Computed values

KGaPo2 (I4/mcm), (101) surface, film thickness 8.2 Å; optB88-vdW; conduction band minimum below the vacuum level 3.4 eV